First-principles data

K2NaLi3Ni2O4 [C222, No. 21] by HSE06 (remark: doubtful: the cell and its end members may not have kept one structure) -> energy of mixing from KNa2NiO2 and KLi2NiO2 in the I4/mmm structure 12.55 meV/atom